First-principles data

## HfAgZn, thin (100)-oriented layer, roughly 8 angstroms thick, using the ordered phase's crystallographic axes, outermost silver atoms replaced by gold
r2SCAN-L results
density of states within about 0.2 eV of the Fermi level: 0.836 states/eV per atom

## hexagonal Hf3RhCo2Al3(10-10) (P-62m, no. 189), t_film = 11.9 Å
MGGAC results
density of states within about 0.2 eV of the Fermi level: 0.671 states/eV per atom

## ScZrZn3, thin (010)-oriented layer, roughly 13 angstroms thick, using the ordered phase's crystallographic axes, outermost scandium atoms replaced by lutetium
WC results
density of states within about 0.2 eV of the Fermi level: 0.724 states/eV per atom

## ZrNbSe4 (P2/m), sheet, 1 layer
r2SCAN+D3(BJ) results
density of states within about 0.2 eV of the Fermi level: 0.432 states/eV per atom